Relaxed structures from a DFT study of interstitial Ni at the Si core of the Frank partial of vacancy type in SiC (P63mc)

They can include metastable forms and reference structures, such as a clean host or a free molecule. Learned potentials proposed many of the starting structures, and made any amorphous part.

The defect in the dipole's cell (C360NiSi360, charge -2), relaxed in r2SCAN:
721
Lattice="15.9459 -19.0004 0.0069 16.0182 19.0004 0.1043 0 0 12.3107" pbc="T T T"
Si 21.268 -10.877 0.048
C 15.932 -9.076 0.032
Si 19.468 -8.437 0.048
C 14.183 -6.493 0.047
C 21.252 -8.989 0.056
Si 24.798 -8.012 0.077
C 19.464 -6.556 0.064
C 24.799 -6.14 0.078
Si 15.967 -5.934 0.059
Si 21.219 -5.873 0.067
Si 26.517 -5.205 0.082
C 16.005 -4.064 0.086
C 21.209 -4.023 0.075
C 10.697 -3.713 0.062
Si 17.768 -3.442 0.084
Si 12.534 -3.339 0.091
C 17.827 -1.57 0.1
Si 16.098 -0.935 0.123
C 16.09 0.93 0.138
C 21.178 0.901 0.095
Si 19.475 1.545 0.107
C 8.984 2.87 0.116
C 14.279 3.414 0.141
C 19.473 3.418 0.108
Si 10.727 3.754 0.144
Si 21.247 3.961 0.097
Si 16.021 4.058 0.122
C 10.687 5.614 0.11
Si 7.122 5.755 0.067
C 21.275 5.83 0.094
C 16.005 5.932 0.105
Si 12.456 6.386 0.109
Si 17.77 6.565 0.096
C 7.131 7.663 0.067
C 12.466 8.265 0.094
C 17.767 8.459 0.085
Si 10.659 8.701 0.087
Si 15.992 9.08 0.087
C 10.662 10.583 0.074
C 12.671 -1.512 0.164
Si 10.965 -0.868 0.22
Si 14.364 1.553 0.174
C 11.028 0.921 0.277
Si 9.211 1.027 0.39
Si 6.357 0.226 1.229
C 7.993 -3.326 1.411
Si 4.461 -2.311 1.431
C 4.504 -0.36 1.359
C 16.809 -16.75 1.493
C 18.631 -14.198 1.53
C 13.259 -14.028 1.524
Si 15.047 -13.484 1.529
C 9.729 -11.119 1.532
Si 13.288 -10.831 1.546
C 7.943 -8.402 1.511
Si 11.509 -8.157 1.545
C 6.163 -5.685 1.485
Si 7.966 -5.235 1.469
C 2.638 -2.907 1.463
Si 0.818 0.323 1.456
C 6.355 2.287 1.484
Si 2.679 2.879 1.484
Si 20.414 -13.514 1.553
C 15.051 -11.567 1.551
C 20.406 -11.585 1.577
Si 18.61 -10.997 1.566
C 18.594 -9.1 1.581
C 13.263 -8.936 1.559
C 23.926 -8.734 1.607
Si 16.824 -8.461 1.577
Si 22.124 -8.283 1.597
C 16.828 -6.573 1.596
C 22.125 -6.41 1.606
C 11.509 -6.272 1.558
Si 18.593 -5.943 1.604
Si 13.327 -5.837 1.588
Si 23.882 -5.626 1.61
C 18.613 -4.073 1.622
C 13.379 -3.987 1.626
C 23.864 -3.774 1.615
Si 15.162 -3.421 1.631
Si 20.363 -3.42 1.621
Si 9.809 -3.015 1.605
C 29.128 -2.917 1.605
Si 25.55 -2.668 1.612
C 20.415 -1.56 1.633
Si 23.564 -1.078 1.624
Si 18.671 -0.94 1.645
Ni 25.48 -0.338 1.608
C 30.949 -0.3 1.588
Si 27.406 0.501 1.603
C 23.748 0.752 1.626
Si 22.028 1.444 1.641
C 27.424 2.542 1.616
Si 29.221 3.031 1.613
Si 8.037 3.314 1.63
C 22.081 3.304 1.637
Si 23.881 3.734 1.626
Si 18.63 4.049 1.649
C 8.033 5.226 1.617
C 23.931 5.602 1.625
C 18.636 5.927 1.637
Si 25.754 5.971 1.628
Si 9.778 6.11 1.642
Si 15.123 6.541 1.643
Si 20.418 6.489 1.631
C 9.799 7.994 1.628
Si 7.984 8.389 1.608
C 15.12 8.428 1.629
C 20.417 8.377 1.622
Si 23.994 8.702 1.623
Si 13.327 8.956 1.629
Si 18.657 9.068 1.622
C 13.317 10.855 1.616
C 18.643 10.969 1.611
Si 11.509 11.33 1.611
Si 22.202 11.401 1.609
Si 16.86 11.632 1.611
C 11.496 13.245 1.606
C 16.846 13.553 1.599
Si 13.221 14.113 1.604
Si 18.642 14.169 1.589
Si 14.99 16.764 1.588
C 15.248 -1.556 1.666
Si 13.527 -0.914 1.7
C 13.545 0.928 1.727
C 18.638 0.925 1.657
Si 16.919 1.561 1.675
C 11.669 3.327 1.693
C 16.877 3.439 1.663
Si 13.4 3.996 1.678
C 13.367 5.848 1.651
C 9.938 -1.18 1.789
Si 11.811 1.511 1.789
C 8.755 -0.071 2.042
C 7.28 -0.566 2.614
Si 7.177 -2.518 2.906
Si 3.579 0.303 2.934
C 14.082 -16.686 3.045
Si 15.896 -16.096 3.04
Si 8.844 -7.864 3.049
C 8.826 -5.961 3.026
Si 5.312 -4.957 3.017
C 5.347 -3.011 2.979
C 1.747 -0.326 2.983
C 3.602 2.238 3.013
Si 5.411 2.91 3.033
C 15.932 -14.169 3.064
Si 17.724 -13.555 3.073
Si 12.389 -13.31 3.064
C 17.724 -11.636 3.099
C 12.387 -11.391 3.082
Si 15.946 -10.971 3.094
Si 21.268 -10.877 3.122
Si 10.636 -10.586 3.072
C 15.932 -9.076 3.111
C 21.252 -8.989 3.127
C 10.597 -8.689 3.078
Si 14.173 -8.372 3.104
Si 19.468 -8.437 3.125
Si 24.798 -8.012 3.141
C 19.464 -6.556 3.14
C 14.183 -6.493 3.124
C 24.799 -6.14 3.142
Si 15.967 -5.934 3.138
Si 21.219 -5.873 3.147
Si 10.652 -5.579 3.097
Si 26.516 -5.204 3.141
C 10.697 -3.713 3.14
C 26.493 -3.275 3.144
C 5.392 4.875 3.084
Si 7.122 5.755 3.144
C 7.131 7.663 3.143
C 10.662 10.583 3.149
C 21.304 10.833 3.149
Si 19.54 11.577 3.147
C 14.152 13.502 3.143
C 19.53 13.499 3.131
Si 15.933 14.191 3.137
C 15.92 16.116 3.126
Si 17.739 16.749 3.107
C 16.005 -4.064 3.166
C 21.209 -4.024 3.162
Si 17.768 -3.442 3.167
Si 22.945 -3.352 3.181
Si 12.534 -3.339 3.169
Si 28.188 -2.291 3.153
C 17.828 -1.57 3.191
C 12.671 -1.512 3.243
Si 16.098 -0.935 3.206
Si 21.211 -0.932 3.222
C 28.231 -0.26 3.195
Si 30.035 0.357 3.155
C 16.09 0.93 3.224
C 21.185 0.9 3.196
Si 19.48 1.544 3.201
C 8.985 2.87 3.194
C 24.714 3.078 3.176
Si 26.562 3.291 3.151
C 14.279 3.414 3.22
C 19.475 3.417 3.188
Si 10.727 3.754 3.222
Si 21.249 3.959 3.179
Si 16.021 4.058 3.203
C 26.611 5.23 3.165
C 10.687 5.614 3.187
C 21.276 5.829 3.168
C 16.005 5.932 3.184
Si 23.079 6.299 3.164
Si 12.456 6.386 3.187
Si 17.77 6.565 3.176
C 23.078 8.183 3.161
C 12.466 8.265 3.171
C 17.767 8.459 3.163
Si 10.659 8.701 3.164
Si 21.324 8.937 3.159
Si 15.992 9.08 3.165
C 15.975 10.982 3.153
Si 14.175 11.565 3.152
C 22.941 -1.513 3.274
Si 10.965 -0.868 3.297
Si 14.365 1.552 3.255
C 11.029 0.921 3.355
Si 24.364 1.283 3.355
Si 9.211 1.027 3.468
Si 6.357 0.226 4.307
C 4.503 -0.36 4.437
Si 7.966 -5.235 4.547
C 7.993 -3.326 4.489
C 2.637 -2.907 4.541
Si 4.461 -2.311 4.508
Si 0.823 0.321 4.542
C 16.808 -16.752 4.572
C 18.631 -14.199 4.608
C 13.246 -14.042 4.601
Si 15.04 -13.493 4.606
Si 20.414 -13.515 4.63
C 15.047 -11.572 4.628
C 9.735 -11.11 4.61
Si 18.611 -10.997 4.644
Si 13.287 -10.83 4.623
C 13.263 -8.935 4.637
C 7.943 -8.401 4.588
Si 11.509 -8.157 4.622
C 11.509 -6.273 4.636
C 6.163 -5.685 4.562
C 6.355 2.287 4.562
Si 2.678 2.878 4.562
C 20.407 -11.585 4.654
C 18.595 -9.099 4.659
C 23.926 -8.736 4.681
Si 16.824 -8.46 4.655
Si 22.117 -8.301 4.675
C 16.829 -6.573 4.675
C 22.11 -6.44 4.684
Si 18.595 -5.943 4.682
Si 13.327 -5.837 4.665
Si 23.864 -5.712 4.691
C 18.614 -4.074 4.703
C 13.379 -3.987 4.704
C 23.833 -3.908 4.7
Si 15.162 -3.421 4.71
Si 20.361 -3.415 4.708
Si 9.808 -3.015 4.682
Si 25.474 -2.953 4.675
C 29.132 -2.931 4.688
C 15.247 -1.556 4.747
Si 24.17 -1.1 4.689
Si 18.668 -0.939 4.743
C 30.964 -0.306 4.681
C 25.305 0.411 4.71
Si 27.233 0.51 4.673
C 18.647 0.924 4.744
Si 22.187 1.481 4.695
C 27.389 2.506 4.692
Si 29.205 3.015 4.688
Si 8.036 3.314 4.708
C 22.096 3.348 4.714
C 16.88 3.44 4.742
Si 23.891 3.781 4.716
Si 18.636 4.046 4.731
C 8.032 5.226 4.695
C 23.939 5.635 4.708
C 13.367 5.847 4.728
C 18.638 5.925 4.716
Si 25.763 5.984 4.706
Si 9.778 6.109 4.719
Si 15.123 6.54 4.721
Si 20.421 6.486 4.71
C 9.8 7.992 4.705
Si 7.985 8.387 4.684
C 15.121 8.427 4.707
C 20.419 8.375 4.699
Si 23.995 8.703 4.701
Si 13.328 8.954 4.707
Si 18.658 9.067 4.7
C 13.317 10.853 4.692
C 18.643 10.968 4.688
Si 11.508 11.326 4.685
Si 22.202 11.401 4.686
Si 16.86 11.631 4.689
C 11.493 13.243 4.677
C 16.846 13.552 4.677
Si 13.222 14.105 4.682
Si 18.641 14.168 4.667
Si 14.993 16.758 4.67
C 20.395 -1.562 4.752
Si 13.526 -0.915 4.779
C 13.545 0.928 4.807
Si 16.927 1.562 4.759
C 11.669 3.326 4.771
Si 13.401 3.995 4.756
C 9.937 -1.18 4.866
Si 11.811 1.511 4.868
C 8.754 -0.071 5.119
C 7.281 -0.566 5.691
Si 7.178 -2.518 5.983
Si 3.581 0.302 6.014
C 14.065 -16.696 6.12
Si 15.888 -16.103 6.116
C 15.926 -14.174 6.141
Si 12.392 -13.305 6.143
Si 8.844 -7.863 6.127
C 8.826 -5.96 6.103
Si 5.312 -4.957 6.094
C 5.348 -3.011 6.056
C 1.75 -0.328 6.064
C 3.601 2.237 6.091
Si 5.411 2.909 6.111
Si 17.721 -13.558 6.15
C 17.722 -11.638 6.176
C 12.391 -11.388 6.16
Si 15.944 -10.973 6.172
Si 21.267 -10.881 6.202
Si 10.639 -10.582 6.151
C 15.932 -9.077 6.188
C 21.25 -8.996 6.208
C 10.598 -8.687 6.156
Si 14.172 -8.372 6.181
Si 19.47 -8.435 6.203
Si 24.8 -8.031 6.226
C 19.47 -6.55 6.219
C 14.183 -6.493 6.202
C 24.801 -6.168 6.229
Si 15.968 -5.934 6.216
Si 21.228 -5.866 6.224
Si 10.652 -5.58 6.174
Si 26.517 -5.237 6.225
C 16.006 -4.065 6.244
C 21.234 -4.006 6.236
C 10.696 -3.713 6.218
Si 17.768 -3.441 6.246
Si 12.532 -3.339 6.246
Si 22.978 -3.318 6.233
C 26.481 -3.309 6.224
Si 28.17 -2.32 6.22
C 23.126 -1.433 6.241
C 28.111 -0.276 6.221
Si 29.992 0.347 6.209
C 24.73 3.086 6.238
Si 26.56 3.307 6.232
C 5.391 4.874 6.162
C 26.618 5.243 6.243
Si 7.122 5.754 6.222
C 21.28 5.83 6.25
Si 23.081 6.309 6.245
C 7.131 7.661 6.221
C 23.078 8.19 6.24
C 12.469 8.262 6.249
C 17.768 8.458 6.241
Si 10.662 8.696 6.242
Si 21.324 8.939 6.237
Si 15.992 9.079 6.243
C 10.666 10.575 6.227
C 21.304 10.834 6.227
C 15.975 10.981 6.23
Si 14.175 11.561 6.23
Si 19.54 11.577 6.225
C 14.152 13.497 6.221
C 19.531 13.498 6.209
Si 15.934 14.187 6.216
C 15.921 16.112 6.206
Si 17.74 16.747 6.186
C 17.822 -1.571 6.276
C 12.667 -1.513 6.32
Si 16.096 -0.936 6.288
Si 21.326 -0.912 6.252
C 16.095 0.929 6.303
C 21.258 0.908 6.256
Si 24.482 1.237 6.289
Si 19.532 1.535 6.27
Si 14.368 1.552 6.334
C 8.984 2.87 6.271
C 14.281 3.413 6.298
C 19.488 3.412 6.265
Si 10.726 3.754 6.299
Si 21.26 3.955 6.259
Si 16.024 4.057 6.281
C 10.687 5.613 6.265
C 16.005 5.931 6.262
Si 12.456 6.384 6.264
Si 17.771 6.564 6.254
Si 10.963 -0.868 6.375
C 11.027 0.921 6.432
Si 9.21 1.027 6.545
Si 6.359 0.225 7.384
C 4.508 -0.361 7.514
C 16.801 -16.756 7.648
C 6.163 -5.685 7.64
Si 7.966 -5.235 7.625
C 7.993 -3.326 7.567
C 2.64 -2.909 7.618
Si 4.463 -2.312 7.586
Si 0.809 0.319 7.611
C 6.355 2.287 7.639
Si 2.675 2.876 7.639
C 18.628 -14.201 7.685
C 13.248 -14.04 7.679
Si 15.04 -13.493 7.685
Si 20.412 -13.517 7.708
C 15.048 -11.573 7.706
C 20.405 -11.587 7.733
C 9.735 -11.108 7.687
Si 18.61 -10.997 7.721
Si 13.289 -10.829 7.702
C 18.595 -9.099 7.736
C 13.263 -8.935 7.715
Si 16.825 -8.46 7.732
C 7.944 -8.399 7.667
Si 11.509 -8.157 7.701
C 11.509 -6.272 7.714
Si 13.326 -5.838 7.743
C 30.924 -0.31 7.744
Si 18.642 14.167 7.745
Si 14.983 16.753 7.743
C 23.925 -8.743 7.762
Si 22.117 -8.303 7.752
C 16.832 -6.571 7.752
C 22.112 -6.439 7.761
Si 18.599 -5.939 7.759
Si 23.863 -5.705 7.765
C 18.625 -4.068 7.777
C 13.377 -3.988 7.781
C 23.833 -3.893 7.77
Si 15.159 -3.421 7.786
Si 20.379 -3.405 7.776
Si 9.808 -3.015 7.76
Si 25.477 -2.95 7.768
C 29.118 -2.934 7.761
C 15.237 -1.557 7.821
C 20.459 -1.55 7.789
Si 24.207 -1.07 7.773
Si 18.705 -0.94 7.8
C 25.354 0.433 7.766
Si 27.23 0.515 7.762
C 18.675 0.923 7.812
Si 22.255 1.456 7.801
Si 16.945 1.559 7.83
C 27.393 2.517 7.771
Si 29.203 3.018 7.768
Si 8.036 3.314 7.785
C 11.668 3.327 7.849
C 22.112 3.329 7.792
C 16.885 3.438 7.818
Si 23.898 3.774 7.78
Si 13.4 3.995 7.833
Si 18.641 4.043 7.804
C 8.032 5.226 7.773
C 23.943 5.633 7.78
C 13.367 5.847 7.806
C 18.639 5.923 7.792
Si 25.764 5.987 7.784
Si 9.778 6.108 7.797
Si 15.123 6.54 7.799
Si 20.421 6.489 7.785
C 9.8 7.991 7.783
Si 7.985 8.383 7.763
C 15.122 8.426 7.784
C 20.418 8.377 7.777
Si 23.996 8.707 7.779
Si 13.329 8.952 7.785
Si 18.658 9.068 7.777
C 13.318 10.85 7.771
C 18.643 10.968 7.766
Si 11.509 11.318 7.766
Si 22.202 11.402 7.764
Si 16.86 11.63 7.766
C 11.494 13.233 7.761
C 16.847 13.55 7.755
Si 13.22 14.099 7.759
C 9.937 -1.18 7.944
Si 13.521 -0.915 7.855
C 13.542 0.927 7.883
Si 11.81 1.511 7.945
C 8.754 -0.071 8.197
C 7.281 -0.566 8.77
C 5.348 -3.011 9.134
Si 7.178 -2.518 9.061
C 1.75 -0.328 9.131
Si 3.581 0.302 9.086
C 14.064 -16.696 9.198
Si 15.888 -16.103 9.195
C 15.926 -14.175 9.219
Si 17.721 -13.558 9.228
Si 12.391 -13.306 9.222
C 12.39 -11.388 9.237
Si 15.944 -10.973 9.249
Si 10.639 -10.583 9.229
C 10.598 -8.687 9.235
Si 8.844 -7.863 9.206
C 8.826 -5.96 9.182
Si 5.312 -4.957 9.172
Si 24.486 1.236 9.24
C 3.601 2.237 9.167
Si 5.411 2.909 9.188
C 5.391 4.874 9.239
C 17.722 -11.638 9.254
Si 21.267 -10.881 9.279
C 15.932 -9.077 9.265
C 21.25 -8.996 9.286
Si 14.172 -8.372 9.259
Si 19.47 -8.435 9.28
Si 24.8 -8.031 9.303
C 19.47 -6.55 9.296
C 14.183 -6.493 9.279
C 24.801 -6.167 9.303
Si 15.968 -5.934 9.292
Si 21.228 -5.866 9.301
Si 10.652 -5.58 9.252
Si 26.517 -5.237 9.31
C 16.006 -4.065 9.318
C 21.234 -4.006 9.312
C 10.696 -3.713 9.295
Si 17.768 -3.441 9.315
Si 12.532 -3.339 9.324
Si 22.978 -3.317 9.308
C 26.481 -3.309 9.311
Si 28.17 -2.32 9.303
C 17.821 -1.571 9.325
C 23.127 -1.433 9.31
Si 21.326 -0.912 9.325
C 28.11 -0.276 9.298
Si 29.992 0.347 9.291
C 21.259 0.909 9.347
Si 19.532 1.536 9.35
C 8.984 2.87 9.349
C 24.728 3.084 9.318
Si 26.559 3.306 9.316
C 19.487 3.412 9.342
Si 21.26 3.956 9.327
C 26.617 5.241 9.321
C 10.687 5.613 9.343
Si 7.122 5.754 9.3
C 21.279 5.83 9.322
C 16.005 5.931 9.338
Si 23.081 6.308 9.317
Si 12.456 6.384 9.342
Si 17.771 6.564 9.329
C 7.131 7.661 9.3
C 23.078 8.19 9.317
C 12.469 8.262 9.327
C 17.768 8.458 9.318
Si 10.662 8.696 9.321
Si 21.324 8.939 9.314
Si 15.992 9.079 9.32
C 10.666 10.575 9.307
C 21.304 10.834 9.305
C 15.975 10.981 9.308
Si 14.175 11.561 9.308
Si 19.54 11.577 9.302
C 14.152 13.497 9.298
C 19.531 13.498 9.287
Si 15.934 14.187 9.291
C 15.921 16.112 9.277
Si 17.74 16.747 9.259
C 12.667 -1.513 9.398
Si 16.095 -0.936 9.351
C 16.094 0.929 9.369
Si 14.367 1.552 9.406
C 14.28 3.413 9.374
Si 10.726 3.754 9.377
Si 16.023 4.057 9.355
Si 10.963 -0.868 9.453
C 11.027 0.921 9.51
Si 9.21 1.027 9.623
Si 6.357 0.226 10.462
C 7.993 -3.326 10.645
C 4.503 -0.36 10.591
C 16.808 -16.752 10.724
C 7.943 -8.401 10.745
C 6.163 -5.685 10.718
Si 7.966 -5.235 10.703
C 2.637 -2.907 10.695
Si 4.461 -2.311 10.663
Si 0.824 0.32 10.68
C 6.355 2.287 10.717
Si 2.678 2.878 10.716
C 18.631 -14.199 10.762
C 13.245 -14.043 10.758
Si 15.04 -13.493 10.763
Si 20.414 -13.515 10.786
C 15.047 -11.573 10.784
C 20.407 -11.585 10.811
C 9.734 -11.111 10.765
Si 18.611 -10.997 10.798
Si 13.287 -10.83 10.78
C 18.595 -9.099 10.813
C 13.263 -8.936 10.793
C 23.926 -8.735 10.843
Si 16.824 -8.46 10.809
Si 22.117 -8.301 10.829
Si 11.509 -8.157 10.779
C 16.829 -6.573 10.829
C 22.11 -6.44 10.839
C 11.509 -6.273 10.792
Si 18.595 -5.943 10.836
Si 13.327 -5.837 10.82
Si 23.864 -5.711 10.84
C 23.832 -3.906 10.841
Si 20.361 -3.415 10.844
Si 9.808 -3.015 10.838
C 29.132 -2.931 10.833
C 20.394 -1.562 10.825
C 30.964 -0.306 10.805
C 25.297 0.414 10.826
Si 29.205 3.014 10.849
Si 23.889 3.778 10.847
Si 7.985 8.387 10.843
C 13.317 10.853 10.849
C 18.643 10.968 10.844
Si 11.508 11.326 10.848
Si 22.202 11.401 10.842
Si 16.86 11.631 10.844
C 11.494 13.242 10.845
C 16.846 13.552 10.832
Si 13.223 14.105 10.836
Si 18.641 14.168 10.822
Si 14.994 16.758 10.816
C 18.614 -4.074 10.851
C 13.379 -3.987 10.858
Si 15.161 -3.421 10.862
Si 25.474 -2.954 10.862
C 15.246 -1.556 10.895
Si 24.17 -1.101 10.861
Si 13.526 -0.915 10.931
Si 18.666 -0.939 10.857
Si 27.231 0.509 10.852
C 18.645 0.924 10.879
Si 22.174 1.484 10.911
Si 16.925 1.562 10.901
C 27.388 2.505 10.851
Si 8.036 3.314 10.863
C 11.669 3.327 10.926
C 22.093 3.349 10.871
C 16.88 3.44 10.893
Si 13.401 3.996 10.91
Si 18.636 4.047 10.877
C 8.033 5.226 10.851
C 23.939 5.633 10.854
C 13.367 5.847 10.884
C 18.638 5.925 10.869
Si 25.762 5.983 10.862
Si 9.778 6.109 10.875
Si 15.123 6.54 10.876
Si 20.42 6.486 10.861
C 9.8 7.993 10.861
C 15.121 8.427 10.862
C 20.419 8.375 10.854
Si 23.995 8.703 10.857
Si 13.328 8.954 10.863
Si 18.658 9.067 10.855
C 9.937 -1.18 11.022
C 13.545 0.928 10.958
Si 11.811 1.511 11.021
C 8.754 -0.071 11.275
C 7.28 -0.566 11.847
Si 7.177 -2.518 12.139
Si 5.312 -4.957 12.25
C 5.347 -3.011 12.212
C 1.747 -0.326 12.212
Si 3.579 0.303 12.166
Si 24.365 1.277 12.2
C 3.602 2.238 12.245
C 14.082 -16.686 12.273
Si 15.896 -16.096 12.271
C 15.932 -14.169 12.296
Si 17.724 -13.555 12.305
Si 12.388 -13.31 12.302
C 17.724 -11.636 12.331
C 12.387 -11.391 12.315
Si 15.946 -10.971 12.326
Si 10.636 -10.586 12.308
C 10.597 -8.689 12.313
Si 14.172 -8.372 12.337
Si 8.844 -7.864 12.283
C 8.826 -5.961 12.259
Si 10.652 -5.579 12.33
C 22.941 -1.509 12.282
C 28.232 -0.261 12.321
Si 30.037 0.357 12.343
Si 5.411 2.91 12.266
C 5.392 4.875 12.317
Si 17.739 16.749 12.339
Si 22.945 -3.349 12.362
C 26.493 -3.277 12.389
Si 28.188 -2.291 12.37
Si 21.21 -0.932 12.355
C 24.713 3.075 12.383
Si 26.561 3.291 12.398
C 26.61 5.23 12.399
Si 23.079 6.298 12.398
C 23.078 8.183 12.396
Si 21.324 8.937 12.392
C 21.304 10.833 12.382
C 15.975 10.982 12.386
Si 14.175 11.565 12.386
Si 19.54 11.577 12.38
C 14.152 13.502 12.377
C 19.53 13.499 12.364
Si 15.933 14.191 12.37
C 15.92 16.116 12.357
